| Crystal | System | Method | Remark | Infrared intensity (per cell, field normal to the surface) [km/mol] |
|---|---|---|---|---|
| α-cristobalite SiO2(101) with 4.9 single silanols per nm² | band of the Si-O stretch of O bonded to Hf and Si (mixed with the Hf-O stretch of O bonded to Hf and Si; one mode per cell) at the reacting site after the step O-Hf(OMe)3* + H2S → O-Hf(OMe)2(SH)* + MeOH (earlier: Hf(OMe)4 monomer binds at O-H and loses OMe as MeOH), 1.6 nm² cell | PBEsol | not checked against measurements; the product may have lower forms | 300 |